Computed values

* intermetallic LaPtAl in C2/m: OFR2 (remark: doubtful: it includes the strain energy of another functional's geometry) ΔEf -1.0 eV/atom
* SrMgGa4 in P6/mmm: PBEsol ΔEf -0.4 eV/atom
* intermetallic TiReFe4 in F-43m: PET-OMat-S (machine-learned potential) ΔEf -0.1 eV/atom
* Ga2AlNSb2 in P3m1: PBEsol ΔEf 0.1 eV/atom
* Hg3Zn5S7Se in P3m1: PET-MAD-S 1.6 (machine-learned potential) ΔEf -0.7 eV/atom
* SrHfS3 in R-3: r2SCAN ΔEf -2.1 eV/atom
* AgAlPbSe4 in I-4: PBEsol+D3 (remark: doubtful: it includes the strain energy of another functional's geometry) ΔEf -0.3 eV/atom
* MgGeO2 in Cm: rev-vdW-DF2 (remark: doubtful: it relaxed to a cell whose proportions differ from the given one's by over 8%) ΔEf -2.0 eV/atom
* InGa3PSb3 in Pmm2: vdW-DF-C09 ΔEf -0.1 eV/atom
* Pb2SnMg2Se5 in I4mm: PET-OMat-S (machine-learned potential) ΔEf -0.7 eV/atom
* Hf7SiC2N2 in Pmm2: HSE06 (remark: doubtful: it includes the strain energy of another functional's geometry) ΔEf -0.8 eV/atom
* ZrHfCu in P4/nmm: MS2 (remark: doubtful: it includes the strain energy of another functional's geometry) ΔEf -0.1 eV/atom
* ScRhIn5 in P4/mmm: r2SCAN ΔEf -0.5 eV/atom
* ZnSiPAs in Cc: r2SCAN ΔEf -0.3 eV/atom
* GaAlN2 in Cm: PBEsol ΔEf -1.1 eV/atom
* SnSi6C7 in Imm2: r2SCAN ΔEf -0.2 eV/atom
* Co2Ag3Cu3 in Amm2: r2SCAN ΔEf 0.2 eV/atom
* cesium iron oxide Cs3FeO4 in I4/mmm: TM (remark: doubtful: it includes the strain energy of another functional's geometry) ΔEf -1.2 eV/atom
* intermetallic La6Co2Mn in P-31m: SevenNet-0 (machine-learned potential) ΔEf 0.1 eV/atom
* HfAl3C2N2 in C2/m: PET-OMat-S (machine-learned potential) ΔEf -0.4 eV/atom
* SnGe3Si6 in Imm2: r2SCAN ΔEf 0.1 eV/atom
* YbH4As2 in I41/amd: MACE-MPA-0 (machine-learned potential) ΔEf -0.2 eV/atom
* intermetallic BaAg2ZnSn in Imm2: PBEsol ΔEf -0.3 eV/atom
* calcium gold arsenide Ca2Au3As4 in P4mm: MACE-MPA-0 (machine-learned potential) ΔEf -0.5 eV/atom
* intermetallic Ni2PtMn in Pmmm: r2SCAN (remark: doubtful) ΔEf -0.2 eV/atom
* strontium magnesium telluride SrMg5Te6 in C2/m: PET-MAD-S 1.6 (machine-learned potential) ΔEf -1.2 eV/atom
* ScGaBr6 in Fm-3m: HSE06 (remark: doubtful: it includes the strain energy of another functional's geometry) ΔEf -1.2 eV/atom
* PbSiP2 in I-42d: MS1 ΔEf 0.0 eV/atom
* intermetallic AgZn5 in F-43m: RPA@r²SCAN ΔEf 0.0 eV/atom
* intermetallic Nb4AlGa in Cmmm: PBEsol ΔEf -0.2 eV/atom
* calcium lutetium platinum phosphide Ca2LuPt7P3 in I-4m2: r2SCAN ΔEf -1.2 eV/atom
* Ni5In2 in Cccm: PBEsol ΔEf -0.1 eV/atom